Simulation summary

compound & space group & functional & absorption of a small sphere in water (400 to 700 nm) [μm²/μm³] & absorption of a small sphere in water (700 to 1350 nm) [μm²/μm³] \\
\hline
Ba$_2$Ir$_3$InSn$_4$ & P$\bar{4}$m2, #115 & r²SCAN & 25 & 6.3 \\